{"formula": "Co5Si2B", "sg": "I4/mcm", "case": "dilute Pd solute", "xc": "r²SCAN", "enthalpy of solution of Pd [eV]": 0.60, "E_sol(Pd) at the solubility limit [eV]": 1.13, "Pd impurity relaxation volume Ω_rel [Å^3]": 5.7}
{"formula": "Hf3CN2", "sg": "Immm", "case": "dilute Pd solute", "xc": "r²SCAN", "enthalpy of solution of Pd [eV]": 2.03, "E_sol(Pd) at the solubility limit [eV]": 2.51, "Pd impurity relaxation volume Ω_rel [Å^3]": 3.5}
{"formula": "tetragonal SnGe3", "sg": "P-4m2", "case": "isolated Pd impurity", "xc": "r²SCAN", "enthalpy of solution of Pd [eV]": 0.30, "E_sol(Pd) at the solubility limit [eV]": 1.31, "Pd impurity relaxation volume Ω_rel [Å^3]": -6.0}
{"formula": "cubic NbTi3N4", "sg": "Pm-3m", "case": "isolated Pd impurity", "xc": "r²SCAN", "enthalpy of solution of Pd [eV]": 2.62, "E_sol(Pd) at the solubility limit [eV]": 2.75, "Pd impurity relaxation volume Ω_rel [Å^3]": 4.8}
{"formula": "cubic NiCo3Si8", "sg": "Pm-3m", "case": "isolated Pd impurity", "xc": "r²SCAN", "enthalpy of solution of Pd [eV]": -0.61, "E_sol(Pd) at the solubility limit [eV]": 0.41, "Pd impurity relaxation volume Ω_rel [Å^3]": 7.7}
{"formula": "tetragonal FeMn2Ge5", "sg": "P-4n2", "case": "isolated Pd impurity", "xc": "r²SCAN", "enthalpy of solution of Pd [eV]": -0.21, "E_sol(Pd) at the solubility limit [eV]": 0.67, "Pd impurity relaxation volume Ω_rel [Å^3]": 10.5}
{"formula": "α-WB", "sg": "I41/amd", "case": "dilute Pd solute", "xc": "r²SCAN", "enthalpy of solution of Pd [eV]": 1.31, "E_sol(Pd) at the solubility limit [eV]": 1.55, "Pd impurity relaxation volume Ω_rel [Å^3]": 0.8}
{"formula": "monoclinic Co4Fe5Ge", "sg": "C2/m", "case": "isolated Pd impurity", "xc": "r²SCAN", "enthalpy of solution of Pd [eV]": -0.01, "E_sol(Pd) at the solubility limit [eV]": 0.80, "Pd impurity relaxation volume Ω_rel [Å^3]": 6.4}
{"formula": "trigonal W2C", "sg": "P-31m", "case": "isolated Pd impurity", "xc": "r²SCAN", "enthalpy of solution of Pd [eV]": 1.07, "E_sol(Pd) at the solubility limit [eV]": 1.20, "Pd impurity relaxation volume Ω_rel [Å^3]": 1.3}
{"formula": "cubic Ru3Ta", "sg": "Pm-3m", "case": "isolated Pd impurity", "xc": "r²SCAN", "enthalpy of solution of Pd [eV]": -0.39, "E_sol(Pd) at the solubility limit [eV]": -0.10, "Pd impurity relaxation volume Ω_rel [Å^3]": 0.7}
{"formula": "tetragonal Zr3Si2", "sg": "P4/mbm", "case": "isolated Pd impurity", "xc": "r²SCAN", "enthalpy of solution of Pd [eV]": -0.35, "E_sol(Pd) at the solubility limit [eV]": 0.70, "Pd impurity relaxation volume Ω_rel [Å^3]": 4.1}
{"formula": "monoclinic Zr5HfN5", "sg": "C2/m", "case": "isolated Pd impurity", "xc": "r²SCAN", "enthalpy of solution of Pd [eV]": 2.32, "E_sol(Pd) at the solubility limit [eV]": 3.67, "Pd impurity relaxation volume Ω_rel [Å^3]": 1.5}